Calculated properties

At the PBEsol + Landauer transport level, Mn at the Σ5 [001] symmetric tilt grain boundary with (210) boundary plane in fcc Ir (substituting for Ir, 1.21 solute atoms per nm²) (remark: the same calculation in r2SCAN missed its lab check on pure metals' clean boundaries; what a magnetic solute adds depends strongly on the functional; may not be converged) shows a solute contribution to the specific grain boundary resistance of 0.041 fΩ m², an areal resistance of 0.489 fΩ m², an average probability of electron reflection of 50.2 % and a G/A (Landauer) of 1.028 ×10¹⁵ S/m².
According to r2SCAN+rVV10//rev-vdW-DF2, the surface step Rh(CH2CHCH2)(CO)2* + O* → Rh(CH2CHCH)(CO)2* + OH* on the (211) face of rhodium (remark: this method puts whole depositions too far uphill; the slab's lower magnetic state isn't used) has a reaction energy with each species adsorbed separately of -0.27 eV.
According to CCSD(T)//ωB97X-D3(BJ), the SiFI2 + F⁺ + 2e⁻ channel in the electron ionization of gas-phase SiF2I2 (remark: not checked against measurements) has a reaction threshold energy from thermochemistry at 0 K of 23.82 eV.
According to r2SCAN+rVV10//rev-vdW-DF2, Hf(NH2)I2 on the Hf/N-terminated (100) surface of HfN (remark: the same calculation in rev-vdW-DF2 missed its lab check) has a formation energy w.r.t. Hf(s) + HI(g) + NH3(g) + H2(g) of -6.68 eV.